{"formula": "diamond cubic Si", "sg": "Fd-3m", "case": "Se on Si's site, net spin 1 μB at charge +1 and 0 μB at charge 0", "xc": "r2SCAN meta-GGA", "mass-weighted displacement ΔQ between the charge states (+1/0) [amu^½ Å]": 0.32, "largest displacement of an atom between the charge states (+1/0) [Å]": 0.02}